DFT results

We ran r2SCAN+rVV10 on InBiTe in P2_1/m and found that its density is 7.36 g/cm³, its energy above competing phases is 8 meV/atom and its cohesive energy is 2.86 eV/atom. We ran HSE06 on murdochite-type MnNi6O8 and found that its Young's modulus in HSE06 is 245 GPa, its shear modulus is 95.9 GPa, its bulk modulus is 184 GPa, its shear modulus of the softest plane and direction is 90.3 GPa and its ratio of bulk to shear modulus is 1.92. When NaCdVO4 in Cmcm is calculated with r2SCAN, the density is 4.44 g/cm³, the energy above competing phases is -35 meV/atom and the cohesive energy is 4.80 eV/atom. When a (110) slab of SnMgGd in I4/mmm is calculated with r2SCAN, the work function is 3.83 eV. We ran r2SCAN on VNdGe3 in P6_3/mmc and found that its shear modulus is 65 GPa and its Young's modulus is 159 GPa. We ran HSE06 on LaAsP4 in P21/m and found that its calculated least direct gap is 1.45 eV. When BeMgSe2 in I-42d is calculated with diffusion Monte Carlo on cohesion (with LDA's fixed nodes, against r2SCAN+rVV10), the correction by diffusion Monte Carlo to the cohesive energy is -0.19 eV per atom. When a (311) slab of Zr5S2 in C2/c is calculated with r2SCAN, the work function is 3.32 eV. When AgAl(SO4)2 in C2/m is calculated with r2SCAN+rVV10, the volume is 11.7 Å³ per atom. When MnSeO3 in Pnma is calculated with r2SCAN+U, the shear modulus is 43 GPa and the Young's modulus is 111 GPa. When Al2CS in R-3m (element: Al) is calculated with GIPAW in r2SCAN-L, on the structure from r2SCAN, the mean shift of ²⁷Al is 111 ppm and the largest span of ²⁷Al's shielding is 71 ppm. When ScSeS in P-1 is calculated with r2SCAN+rVV10, the density is 4.09 g/cm³, the energy above competing phases is 54 meV/atom and the cohesive energy is 5.04 eV/atom. We ran r2SCAN on IrCaNaH6 in F-43m and found that its volume is 10.3 Å³ per atom. When Ni2CaGe2 in I4/mmm is calculated with r2SCAN, the highest zone-centre line's slope with pressure is 3.47 cm⁻¹ per GPa, the highest zone-centre line's Grüneisen parameter is 1.30, the highest Raman-active line's slope with pressure is 3.81 cm⁻¹ per GPa, the least Grüneisen parameter of a zone-centre line above 50 cm⁻¹ is 1.30, the bulk modulus under hydrostatic pressure is 97 GPa and the highest vibration at Γ, without the longitudinal shift is 258 cm⁻¹. When Sn7Ni2Nd3 in Cmmm is calculated with r2SCAN, the shear modulus is 42 GPa and the Young's modulus is 106 GPa. When a (111) slab of La3CaH8 in Pm-3m is calculated with r2SCAN, the work function is 2.64 eV. We ran PBEsol on TaZrN in P4/nmm and found that its net magnetic moment is 0.00 μB per atom. When a (011) slab of TcCu2I6 in P2_1/c is calculated with r2SCAN, the surface energy is 0.04 J/m². We ran r2SCAN on ScTi4N5 in R-3m and found that its bulk modulus is 279 GPa. When RuCa2H6 in Fm-3m is calculated with the RPA on a reaction (on r2SCAN's orbitals), the mean energy to give off all its H2 by the RPA is 1.87 eV per molecule. When the (31-2) surface of CF4 in C2/c is calculated with r2SCAN+D4, the surface energy is 0.07 J/m². We ran HSE06 on Ba2CN2Cl2 in C2/m and found that its calculated band gap is 5.13 eV. We ran r2SCAN on the (311) surface of MnCu4Sn in F-43m and found that its surface energy is 1.48 J/m². We ran r2SCAN on a (0001) slab of AlTi4C3 in P6_3/mmc and found that its surface energy is 2.13 J/m².